Calculated properties

Compound  Symmetry  Method  Result
LiPd5Tl2  I4/mmm  r2SCAN  formation energy -0.33 eV per atom
AlFePtRu  F-43m, #216  r2SCAN  magnetic moment on the iron atom 3.36 μB; magnetic moment on the ruthenium atom 0.92 μB; magnetic moment on the platinum atom 0.30 μB
ZrNiRuZn  Pmmm  r2SCAN  mean net atomic charge of Zr from Bader analysis 1.54 e; mean net atomic charge of Ni from Bader analysis -0.59 e; mean net atomic charge of Ru from Bader analysis -0.96 e; mean net atomic charge of Zn from Bader analysis 0.01 e
Y4SbSe3  I4/mmm  r2SCAN+rVV10  EFG tensor eigenvalue Vzz for Sb 1.47 ×10²¹ V/m²; Sb-site field-gradient asymmetry parameter 0.00; size of the Sb NMR quadrupolar coupling CQ 19.4 MHz; maximum antimony nuclear quadrupole resonance (NQR) frequency 5.81 MHz